Computed values

Ti₆VMoC₆N₂ (Pm) by DFT (LDA) (remark: doubtful: it includes the strain energy of another functional's geometry) -> mixing energy relative to Ti₃MoC₃N and Ti₃VC₃N in the R3m structure -0.921 meV atom⁻¹
Ba₃Sc₂Bi₄ (C2/m), (110) facet, 13.8 Å thick film by PET-MAD-S 1.6 (machine-learned potential) -> E_surf 0.5 J/m²
Ba₂HgAsSb (P2₁/m), (100) facet, 15.3 Å thick film by HSE12s -> VBM depth below vacuum 3.3 eV
Ag₂In₂GeSe₆ (Cc), neutral Ag monovacancy (VAg) (site 1 of 2), 44-atom cell, chemical potentials of the pure elements by DFT-PBEsol -> formation energy 0.8 eV
Sc3Hf2NbN6 (C2/m) by SevenNet-l3i5 (machine-learned potential) (remark: without LO-TO splitting) -> ω_max(Γ) 559 cm^-1
HfFeB₄ (Cmmm) by DFT-r2SCAN -> lattice parameter a 7.067 Å, lattice parameter b 9.022 Å, unit cell dimension c 3.220 Å
Ta6NbVC4 (P3m1), neutral C vacancy (site 2 of 4), 48-atom cell by r2SCAN+D3(BJ)-ATM (remark: doubtful: the moment doesn't fit the electron count, so bands are partly filled on this k-mesh) -> net spin magnetization integrated over the cell 1.521 μB, max. atomic spin moment m_s 0.579 μB
Ca₃LaPd₄ (P4/mmm), Ba at the La position (BaLa), sublattice concentration 1/4 by DFT-r2SCAN -> lattice parameter a 3.579 Å, unit cell dimension c 14.08 Å, mean dopant–neighbour distance over the 8 closest atoms 3.290 Å, change in average atomic volume 0.688 %
NaLiTi₂Ir₂Sn₂ (P4̄m2) by SCAN+rVV10 -> median optical transition energy 3.254 eV
LaAu3In4 (P4/mmm), neutral In vacancy, 32-atom cell, from the pure elements by r2SCAN+D3(BJ)-ATM (remark: doubtful: it includes the strain energy of another functional's geometry) -> formation energy 1.5 eV
SnGeTe2 (Cm), (010) surface, 10.7 Å film by DFT-r2SCAN -> electron affinity χ 4.1 eV
NbMo3S2Se6 (P3m1), neutral Mo interstitial, 36-atom cell by rMS-RPBEl -> near-Fermi-level density of states (DOS, window half-width ≈ 0.4 eV) 0.250 states/eV per atom
BaAgAuS2 (C2/m), Cu substituting for Au, 1 in 6 by DD-RSH-CAM -> calculated width of the largest electronic gap close to E_F 2.124 eV, calculated occupied-unoccupied gap 2.124 eV
Nb₅Te₄ (I4/m), (101) facet, 3.4 Å thick film by SOGGA -> vacuum work function 4.2 eV
MgTaGe (P4/nmm) by DFT-PBEsol -> near-Fermi-level density of states (DOS, window half-width ≈ 0.2 eV) 0.377 states/eV per atom
PtAgCuAl9 (P4mm), Zn substituting for Al (site 9 of 9), 1 in 36 by DFT-HSE06 -> near-Fermi-level density of states (DOS, window half-width ≈ 0.4 eV) 0.258 states/eV per atom
La₃NiAl₅ (P31m), neutral Al monovacancy (VAl) (6-fold site), 27-atom cell, chemical potentials of the pure elements by r2SCAN+rVV10 -> formation energy 1.8 eV
Cd₄SSe₂Te (I4̄2m), (100) facet, 12.2 Å thick film by DFT-HSE06 (remark: doubtful: the cell's symmetry or starting geometry may have kept it from a lower structure) -> calculated direct band gap 1.157 eV
yttrium hexaboride (Pm3̄m), Br at the B position (BrB), sublattice concentration 1/24 by HISS -> near-Fermi-level density of states (DOS, window half-width ≈ 0.4 eV) 0.046 states/eV per atom
Si₈C₇Ge (F4̄3m), neutral C monovacancy (VC) (site 2 of 2), 64-atom cell, chemical potentials of the pure elements by SevenNet-l3i5 (machine-learned potential) -> formation energy 2.6 eV
Zr₄RhGa (I422), neutral O in an interstitial position (Oᵢ), 24-atom cell, chemical potentials of the pure elements by DFT-PBEsol -> formation energy -4.5 eV
Cr₈Rh (I4/mmm), (101) facet, 8.1 Å thick film by DFT-HSE06 -> calculated band gap 0.0 eV
Cs₂TeO₂F₄ (C2/m), (010) facet, 12.5 Å thick film by DFT-PBEsol -> E_surf 0.2 J/m²
HfRhPtIn, slab cut parallel to the (100) plane, ~8 Å thick by mBEEF -> near-Fermi-level density of states (DOS, window half-width ≈ 0.2 eV) 0.604 states/eV per atom